| Compound | Case | Functional | Remark | Result |
|---|---|---|---|---|
| substitutional La on the W site in amorphous WSi2 | averaged over sites | PBEsol on r2SCAN geometries | not checked against measurements; a learned potential made the glass; only 2 sites gave a value; sites were chosen for an easy hop of the host's atom | energy barrier for hopping into an adjacent W vacancy 0.96 eV |
| β-ZrF4(-111) | ligand transfer F* + Zn(CH3)2 → CH3* + ZnF(CH3), which hands CH3 to a top Zr atom (originally bonded to 6 F), 1.80 nm² cell | r2SCAN+rVV10 | - | zero-point vibrational energy correction to the barrier from the adsorbed state 0.00 eV; zero-point correction to the apparent activation barrier, measured from the separated reactants 0.04 eV; ZPVE correction to the adsorption energy before reaction 0.03 eV; ΔZPE of reaction (separated reactants → separated products) -0.03 eV |
| amorphous In-Zn oxide (In:Zn = 5:1) | In atom (bonded to 5 O and 1 H; to 5 O without the defect; 2.18 Å from the defect) at an O vacancy holding two H (charge 0; as two H on metals; the missing O was bonded to 3 In; nearest metals In at 2.0 Å, In at 2.1 Å, In at 2.2 Å, In at 3.3 Å and Zn at 3.3 Å) | r2SCAN meta-GGA | such values missed their lab check, which had only other elements; a learned potential made the glass | quadrupole coupling constant C_Q of ¹¹⁵In 291 MHz; ηQ 0.69 |
| otherwise H-covered diamond(001)-2×1 | reaction NH2* → NH2(g) (desorption of a radical) at a surface C atom, adjacent C-H group, surface supercell of 1.01 nm² | HSE06-D3(BJ)//r2SCAN+rVV10 | not checked against measurements | desorption energy, ΔE_des 4.08 eV |